First-principles data

## α-quartz SiO2, oxygen divacancy, q = +1, S = 1/2, approximately C1 symmetry
HSE06 results
remark: this charge is never the stable one
total spin population on the O atoms: 0.22 electrons
total spin population on the Si atoms: 0.78 electrons

## anatase (TiO2), Ti monovacancy, q = 0, S = 1, approximate C1 symmetry
r2SCAN on HSE06 geometries results
remark: the state is in doubt
total spin population on the O atoms: 1.99 electrons
total spin population on the Ti atoms: 0.01 electrons